First-principles data

Crystal	Space group	Method	Remark	Result
CaMg<sub>3</sub>Bi<sub>2</sub>N<sub>6</sub>	P1, #1	PBEsol	-	theoretical smallest direct gap 0.587 eV
Hf<sub>3</sub>RuGa<sub>2</sub>	P4/mmm, #123	HISS+SOC	-	DOS within ~0.2 eV of E<sub>F</sub> 0.490 states/eV per atom
LiRuF6	R-3	rVV10+U	-	largest atomic spin magnetic moment 2.092 μ_B
Mg<sub>2</sub>CoZn<sub>2</sub>Hg	C2/m, #12	HSE06	-	theoretical energy band gap 0.00 eV
AlNbO<sub>4</sub>	F-43m, #216	evGW@r2SCAN	-	theoretical smallest direct gap 8.242 eV
In3Ga2P3Bi2	R3m	PBEsol	-	ρ 6.109 g/cm^3; mean nearest-neighbour distance 2.583 Å; lattice constant a 3.902 Å; cell length c 61.53 Å; Bi-site bond length averaged over the 4 nearest neighbours 3.130 Å
HgInPTe	R3m, #160	r2SCAN	-	ρ 6.540 g/cm^3; mean nearest-neighbour distance 2.602 Å; lattice constant a 4.345 Å; cell length c 22.08 Å; Te-site bond length averaged over the 4 nearest neighbours 2.835 Å
K<sub>3</sub>MgCdBiO<sub>6</sub>	C2, #5	HSE06	-	ΔH<sub>f</sub> -1.47 eV/atom
Hf2ZrTiN2	Amm2	HSE06	-	mean atomic volume 14.7 Å³ per atom
ordered ZnSn<sub>0.5</sub>Si<sub>0.5</sub>As<sub>1.5</sub>P<sub>0.5</sub>	P1, #1	LDA	-	hole eff. mass (directional harmonic avg.) 0.134 m0
TlCdRhI6	P312	HSE06	without LO-TO splitting	highest phonon wavenumber at q = 0 (without LO–TO splitting) 206 cm^-1
ordered CsSr<sub>0.5</sub>Ca<sub>0.5</sub>IBr<sub>2</sub>	I4/mmm, #139	LDA+U	-	electron effective mass m* 0.32 m0
Sc2S2Se	Immm	rev-vdW-DF2	-	electron effective mass m* 0.44 m0
Ba<sub>3</sub>Au<sub>2</sub>Cd<sub>2</sub>As<sub>4</sub>	P-3m1, #164	PBEsol	-	mean atomic volume 26.6 Å³ per atom
Mg<sub>6</sub>AlSn	Amm2, #38	HSE06	-	mean atomic volume 22.0 Å³ per atom
TiCu2Co2	I4/mmm	MACE-MPA-0 (machine-learned potential)	without LO-TO splitting	highest phonon wavenumber at q = 0 (without LO–TO splitting) 245 cm^-1